DFT results

Within TASK, O vacancy with added H near the amorphous HfO2/amorphous SiO2 interface (distance from interface 1 into the amorphous HfO2: 1.2 Å) (remark: one site in one model; the glass itself may hold the carrier; includes a wider rearrangement of the stack; its rebonding leaves an atom further out short of a bond; its depth differs with its charge; the same calculation in HSE06 missed its lab check) is found to have a thermodynamic transition level ε(+1/-1) relative to the valence band maximum of amorphous HfO2 of 4.34 eV.